pristine Co(0001), ordered monolayer of the thiol C11H22S (R-SH → RS* + ½ H2, R = undec-10-enyl), packing density 5.44 molecules/nm², 2 per supercell | r2SCAN+rVV10 on rev-vdW-DF2 geometries (remark: not checked against measurements; uncertain by about 0.2 μB) | change in the ferromagnetic slab's spin moment on coating 0.0 μB per molecule
pristine Ni(111), ordered monolayer of the phosphonic acid C6H7O3P (R-PO(OH)2 → RPO3* + H2, R = phenyl), packing density 3.85 molecules/nm², 2 per supercell | optB88-vdW on rev-vdW-DF2 geometries (remark: not checked against measurements; uncertain by about 0.2 μB) | change in the ferromagnetic slab's spin moment on coating 0.5 μB per molecule